Computed values

optB88-vdW+SOC gives SnCo2Sc (No. 225) (external pressure of 15 GPa) a theoretical band-gap energy of 0.0 eV. GGA-PBEsol gives PdC2 (No. 205) (using the PdN2 cell parameters) a theoretical band-gap energy of 0.0 eV. PET-MAD-S 1.6 (machine-learned potential) predicts that CuAuF6 (No. 148) has a lowest zone-center optical phonon frequency (negative if imaginary) of 90.92 cm-1. PET-OMAD-S (machine-learned potential) predicts that tetragonal Pt2Si (+1.2% isotropic strain within the (100) plane) has a lowest zone-center optical phonon frequency (negative if imaginary) of 153.1 cm-1. PET-OMAD-S (machine-learned potential) gives VW2Nb2Ta (No. 65) an arithmetic mean of the Voigt and Reuss shear moduli of 49.90 GPa, a Hill Young's modulus EH of 138.0 GPa, a Poisson's ratio from the Hill-averaged bulk and shear moduli of 0.383, a polycrystalline P-wave velocity of 4.421 km/s, a vt (polycrystal) of 1.926 km/s and a θD from elastic constants of 256.1 K. r²SCAN predicts that Co3TaTi4 (No. 123) ([110] axis strained uniaxially by -0.8%) has an average lateral strain of 0.312 %. GGA-PBEsol predicts that CuAl2-type NiTa2 (remark: without LO-TO splitting) has a highest optical phonon frequency at Γ of 343 cm-1. r²SCAN gives Ca4AuCu (I422) a volume of 29 Å³/atom. GAM predicts that ZrPd2Zn (P63/mmc) has a DOS near EF (about ±0.2 eV) of 0.652 states/eV per atom. GGA-PBEsol predicts that ordered ZnSe0.4Te0.6 (No. 160) has a me* of 0.08 m_e. HSE gives LuBa2PO6 (No. 225) a theoretical band-gap energy of 6.3 eV. optB86b-vdW predicts that Pb4PBiO (I4mm) (remark: doubtful: it includes the strain energy of another functional's geometry) has a formation energy from the elements of -0.2 eV/atom.